Simulation summary

* Rb4HgBi2 in R-3m: r2SCAN+rVV10 m_h* (ab plane) 2.0 m₀, hole effective mass along the c axis 14 m₀
* LaVSi in P4/nmm: DFT (r2SCAN) absorptive part of the interband relative permittivity at 0.5 eV 38, absorptive part of the interband relative permittivity at 0.75 eV 36, absorptive part of the interband relative permittivity at 1 eV 29, absorptive part of the interband relative permittivity at 1.25 eV 20, absorptive part of the interband relative permittivity at 1.5 eV 19, absorptive part of the interband relative permittivity at 2 eV 19
* Nb4AlC2As in P-6m2: DFT (r2SCAN) elastic shear modulus 120 GPa, Young's modulus of elasticity 298 GPa, Poisson's ratio 0.24, density 7.11 g cm⁻³, incompressibility K 191 GPa, universal elastic anisotropy (A_U) 0.46
* AgAu8Ge2 in C2/m: DFT (r2SCAN) spectral reflectance R(λ) at 450 nm 60 %, spectral reflectance R(λ) at 550 nm 68 %, spectral reflectance R(λ) at 633 nm 73 %, spectral reflectance R(λ) at 650 nm 74 %
* CsNa2PS4 in I-42m: r2SCAN+rVV10 m*_DOS (electrons) 0.77 m₀, effective conduction band density of states (300 K) 1.7e+19 per cm³, CB1–CB2 separation 1.63 eV, m_h* 2.8 m₀, valence band DOS mass 5.0 m₀, effective valence band density of states (300 K) 2.8e+20 per cm³
* Ca3CuIn3Sn2 in P-62m, 119Sn Mössbauer spectrum: DFT (r2SCAN) Sn isomer shift relative to CaSnO3 or SnO2 2.01 mm/s, Sn quadrupole splitting 1.87 mm/s, Sn-site V_zz -22.6 ×10²¹ V/m², EFG asymmetry parameter η at the Sn site 0.00
* RbAuI6 in P-1: r2SCAN+rVV10 electron effective mass m_e* at 5° to [10−1] 0.53 m₀, m_e* at 9° from b 0.81 m₀, electron effective mass m_e* at 24° to [111] 8.2 m₀
* Zr3NiIr2Zn2Al in Amm2: DFT (r2SCAN) absorptive part of the interband relative permittivity at 0.5 eV 117, absorptive part of the interband relative permittivity at 0.75 eV 47, absorptive part of the interband relative permittivity at 1 eV 35, absorptive part of the interband relative permittivity at 1.25 eV 22, absorptive part of the interband relative permittivity at 1.5 eV 23, absorptive part of the interband relative permittivity at 2 eV 25
* Cs2NaTlBr6 in Fm-3m: r2SCAN+rVV10 mean Bader charge on cesium atoms 0.87 e, mean Bader charge on sodium atoms 0.87 e, mean Bader charge on thallium atoms 1.19 e, mean Bader charge on bromine atoms -0.63 e
* Li4CaBi2 in R-3m: DFT (r2SCAN) magnitude of the Bi quadrupole coupling constant 73.6 MHz, highest NQR transition frequency for Bi 12.3 MHz
* Zr5TiRh6 in C2/m: DFT (r2SCAN) stiffness coefficient c44 78.0 GPa, stiffness coefficient c55 44.1 GPa, stiffness coefficient c66 89.1 GPa, stiffness coefficient c15 10.9 GPa, stiffness coefficient c25 -2.0 GPa, stiffness coefficient c35 -7.5 GPa
* HfPd2Zn in Fm-3m: DFT (r2SCAN) (remark: metallic, and in good metals electrons carry most of the heat) bulk modulus divided by modulus of rigidity 4.86, P-wave velocity V_P 4.21 km s⁻¹, v_t 1.69 km s⁻¹, mean sound velocity v_m 1.92 km s⁻¹, T_D 226 K, lower limit of lattice thermal conductivity 0.67 W m-1 K-1
* V3Ru3Rh2 in Pmmm: DFT (r2SCAN) Drude plasma frequency 5.39 eV, Fermi-surface rms average of v_F 4.02 ×10⁵ m/s, ρ_0λ product 7.57 ×10⁻¹⁶ Ω m², smallest principal plasma frequency 4.71 eV, largest principal plasma frequency 5.84 eV, ρ × λ (best axis) 6.64 ×10⁻¹⁶ Ω m²
* K2CdPu3O12 in P2/c: DFT (r2SCAN) effective valence band density of states (300 K) 1.2e+21 per cm³, valence-band separation E_v1 − E_v2 within the VBM spin channel 0.00 eV, depth of the opposite-spin valence-band top below the VBM 0.31 eV
* Lu3Pt4 in R-3: DFT (r2SCAN) N(E_F) with SOC 0.34 per eV per atom, atomisation energy per atom including spin-orbit effects 6.01 eV/atom
* SrNi2Zn2 in Fddd: DFT (r2SCAN) PDOS(E_F) of strontium 4d orbitals per eV per atom of Sr 0.37, PDOS(E_F) of nickel 3d orbitals per eV per atom of Ni 0.45, PDOS(E_F) of zinc 3d orbitals per eV per atom of Zn 0.008